First-principles data

| Formula | Case | Theory | Remark | Result |
|---|---|---|---|---|
| amorphous HfO2 with 6.7 OH per nm² | reaction O-H* + HfCl4 → O-HfCl3* + HCl at a full inhibitor layer of bis(dimethylamino)dimethylsilane (bound by SiMe2(NMe2)2 + H* → SiC4H12N* + C2H7N; 1.7 per nm²), 1.19 nm² cell | r2SCAN+rVV10 | one patch of a glass that a learned potential made | H–Cl distance between the reacting atoms in the transition state 1.39 Å; Hf–O distance between the reacting atoms in the transition state 2.11 Å; O–H distance between the reacting atoms in the transition state 1.50 Å; Hf–Cl distance between the reacting atoms in the transition state 3.10 Å |
| methylated a-SiO$_{2}$ representing SiOCH, with surface densities of 2.8 nm⁻² for Si-CH$_{3}$ and 1.4 nm⁻² for OH | reaction O-H* + MoO2Cl2 → O-MoO2Cl* + HCl at a full inhibitor layer of acetylacetone (enol) (bound by Hacac + OH* → C5H7O2* + H2O; 0.7 per nm²), in-plane cell area 1.45 nm² | r2SCAN+rVV10 | one patch of a glass that a learned potential made; the slab may have a lower form | H–Cl distance between the reacting atoms in the transition state 1.40 Å; Mo–O distance between the reacting atoms in the transition state 2.03 Å; O–H distance between the reacting atoms in the transition state 1.48 Å; Mo–Cl distance between the reacting atoms in the transition state 2.67 Å |
| amorphous TiO2 with 4.1 OH per nm² | reaction O-H* + HfCl4 → O-HfCl3* + HCl at a full inhibitor layer of trimethoxy(propyl)silane (bound by Si(nPr)(OMe)3 + H* → SiC5H13O2* + CH4O; 2.0 per nm²), less one molecule per cell,, 1.46 nm² cell | r2SCAN+rVV10 | an unconfirmed saddle; one patch of a glass that a learned potential made | H–Cl distance between the reacting atoms in the transition state 1.44 Å; Hf–O distance between the reacting atoms in the transition state 2.20 Å; O–H distance between the reacting atoms in the transition state 1.39 Å; Hf–Cl distance between the reacting atoms in the transition state 4.06 Å |
| amorphous Si$_{3}$N$_{4}$ film surface with NH$_{2}$ and NH site densities of 4.3 and 4.3 nm⁻², respectively | reaction N-H* + MoO2Cl2 → N-MoO2Cl* + HCl at a full inhibitor layer of HCOOH (bound by HCOOH + NH2* → CHO2* + NH3; 4.3 per nm²), in-plane cell area 1.16 nm² | r2SCAN+rVV10 | an unconfirmed saddle; one patch of a glass that a learned potential made; the slab has a lower form | H–Cl distance between the reacting atoms in the transition state 1.46 Å; Mo–N distance between the reacting atoms in the transition state 2.03 Å; N–H distance between the reacting atoms in the transition state 1.43 Å; Mo–Cl distance between the reacting atoms in the transition state 3.07 Å |
| a-Al$_{2}$O$_{3}$ with an OH site density of 7.2 sites/nm² | reaction O-H* + MoCl5 → O-MoCl4* + HCl at a full inhibitor layer of aniline (bound by aniline + OH* → C6H6N* + H2O; 4.5 per nm²), less one molecule per cell,, in-plane cell area 1.11 nm² | r2SCAN+rVV10 | a surface atom is drawn up, over an unknown barrier; an unconfirmed saddle; one patch of a glass that a learned potential made; the slab has a lower form | H–Cl distance between the reacting atoms in the transition state 1.39 Å; Mo–O distance between the reacting atoms in the transition state 1.93 Å; O–H distance between the reacting atoms in the transition state 1.54 Å; Mo–Cl distance between the reacting atoms in the transition state 2.61 Å |
| a-Ta$_{2}$O$_{5}$ with an OH site density of 4.7 sites/nm² | reaction O-H* + MoO2Cl2 → O-MoO2Cl* + HCl at a full inhibitor layer of bis(dimethylamino)dimethylsilane (bound by SiMe2(NMe2)2 + H* → SiC4H12N* + C2H7N; 3.1 per nm²), less one molecule per cell,, in-plane cell area 1.27 nm² | r2SCAN+rVV10 | one patch of a glass that a learned potential made; the slab has a lower form | H–Cl distance between the reacting atoms in the transition state 1.51 Å; Mo–O distance between the reacting atoms in the transition state 1.97 Å; O–H distance between the reacting atoms in the transition state 1.25 Å; Mo–Cl distance between the reacting atoms in the transition state 2.78 Å |
| bare Pt(111) | reaction [C5H6O2]H* + MoCl5 → [C5H6O2]MoCl4* + HCl at a full inhibitor layer of acetylacetone (enol) (bound by Hacac → C5H7O2* + ½ H2; 2.4 per nm²), 1.67 nm² cell | r2SCAN+rVV10 | - | H–Cl distance between the reacting atoms in the transition state 1.36 Å; Mo–O distance between the reacting atoms in the transition state 2.50 Å; O–H distance between the reacting atoms in the transition state 1.64 Å; Mo–Cl distance between the reacting atoms in the transition state 2.69 Å |
| hydroxylated ($\bar{1}$11) surface of monoclinic ZrO$_{2}$, with 4.5 bridging OH groups per nm² | reaction [C4H10O3P]H* + HfCl4 → [C4H10O3P]HfCl3* + HCl at a full inhibitor layer of butylphosphonic acid (bound by BuPO3H2 + OH* → PC4H10O3* + H2O; 4.5 per nm²), in-plane cell area 1.33 nm² | r2SCAN+rVV10 | an unconfirmed saddle; the reference layer relaxed to a lower form | H–Cl distance between the reacting atoms in the transition state 1.45 Å; Hf–O distance between the reacting atoms in the transition state 2.06 Å; O–H distance between the reacting atoms in the transition state 1.42 Å; Hf–Cl distance between the reacting atoms in the transition state 2.68 Å |